Computed values

Formula & Symmetry & Functional & Energy of formation [eV per atom] \\
\hline
ZrAs (zirconium monoarsenide) & Fm-3m, No. 225 & r2SCAN+rVV10 & -1.29 \\